Computed values

HSE06 hybrid DFT gives a (10-10) thin film of Co3AuSn2 (with a thickness of about 11 Å, orientation given in the ordered crystal's own axes) a net spin moment of 0.86 μ_B/atom.
WC gives hexagonal SrCaNi4Sn2 in P-6m2 a DOS within ~0.4 eV of EF of 0.647 states/eV per atom.